Relaxed structures from a DFT study of the gas-phase protolysis WOF2I2 + HI → WOFI3 + HF

They can include metastable forms and fragments. Learned potentials proposed many of the starting structures.

A free molecule (2 F, 2 I, 1 O and 1 W atoms, singlet), relaxed in ωB97X-D3(BJ):
6
pbc="F F F"
W 0.063 -0.058 0.096
F 1.309 -0.231 -1.268
F -1.5 0.41 0.977
I 0.637 2.495 0.083
I -1.386 -1.795 -1.22
O 0.878 -0.82 1.332

A free molecule (1 F, 3 I, 1 O and 1 W atoms, singlet), relaxed in ωB97X-D3(BJ):
6
pbc="F F F"
W -0.097 0.089 -0.106
F 0.281 -0.173 -1.914
I -1.194 -2.29 -0.247
I 0.263 -0.322 2.454
I 2.101 1.518 -0.102
O -1.353 1.177 -0.084
